DFT results

| crystal | symmetry | functional | computed electronic band gap [eV] |
|---|---|---|---|
| SrBeSbH | P3m1 | HSE06 | 1.97 |